Formula  Symmetry  Method  Remark  Result
TaY2N3O  Immm  r2SCAN  doubtful  conduction-band effective mass 0.26 mₑ
Ba5Sb2OS  P4/mmm  PBEsol  -  lowest q = 0 optical phonon frequency ν_opt (minus sign if imaginary) -97.90 cm^-1